First-principles data

| Formula | Space group | System | Method | Result |
|---|---|---|---|---|
| Ca2LaY | P4mm | (110) surface, 7.9 Å film | vdW-DF-cx | work function 1.7 eV |
| Fe5Mn | P6/mmm | - | DFT (PBEsol) | volume 10 Å³ per atom |